Calculated properties

| Formula | Symmetry | Theory | Formation energy per atom [eV atom⁻¹] |
|---|---|---|---|
| SrMgCu2 | R-3m | r²SCAN | -0.05 |
| K₃TlS₂O₈ | P3̄m1, #164 | r²SCAN | -1.83 |
| AgRb₂F₄ | I4/mmm, #139 | r²SCAN | -2.29 |
| HfCaTlF₇ | Cmcm, #63 | r²SCAN | -3.74 |
| RhAsTe | Pca2₁, #29 | r²SCAN | -0.55 |
| CsBeTiTe3 | P21/m | r2SCAN+rVV10 | -0.86 |
| Fe₉Nb₂Hf | R3̄m, #166 | r²SCAN | -0.04 |
| Mg3Pt4In4 | Immm | r²SCAN | -0.62 |
| ZnAu₄Y₂ | C2/m, #12 | r²SCAN | -0.72 |
| Mn2Pd3Pt7 | Fmmm | r²SCAN | -0.32 |
| Pt₄NbCa₂Ge₃ | P4̄m2, #115 | r²SCAN | -0.81 |
| La2YSe3 | P-3m1 | r2SCAN+rVV10 | -2.20 |
| ordered CuGe₀.₅Si₀.₅Te₂ | Fmm2, #42 | r2SCAN+rVV10 | 0.00 |
| NbZnO₃F | C2/m, #12 | r²SCAN | -2.61 |
| Zn₂BaGe₂ | P4/nmm, #129 | r²SCAN | -0.44 |
| AgAuO2 | Pmmm | r²SCAN | -0.16 |
| Cu2Au8In | C2/m | r²SCAN | -0.06 |
| ZnTmRbTe₃ | Cmcm, #63 | r2SCAN+rVV10 | -1.27 |
| C4H6N6O3 | C2/c | r2SCAN+rVV10 | -0.10 |
| AlZnPdZr | F4̄3m, #216 | r²SCAN | -0.60 |
| TaNb4Mo3 | P4/mmm | r²SCAN | -0.10 |
| AlIn₂La₃ | P3̄m1, #164 | r²SCAN | -0.55 |
| perovskite CuRbF₃ | I4/mcm, #140 | r2SCAN+U | -2.41 |
| NiPtCu6 | P4/mmm | r²SCAN | -0.06 |
| NpK₄F₁₀ | I4/m, #87 | r²SCAN | -3.13 |
| Zn₅WHf₆ | Cmmm, #65 | r²SCAN | -0.21 |
| Ga₉Ir₂Sr₃ | Immm, #71 | r²SCAN | -0.50 |
| Fe₁₅Mn₂La₂ | R3̄m, #166 | r²SCAN | 0.11 |
| C₉H₁₃NO₂S | P2₁, #4 | r2SCAN+rVV10 | -0.23 |
| InSr₃N | Pm3̄m, #221 | r2SCAN+rVV10 | -0.63 |
| In₂CeLiCl₆ | C2/m, #12 | r2SCAN+U | -1.84 |
| Cs₂SiH₆ | P3̄m1, #164 | r²SCAN | -0.26 |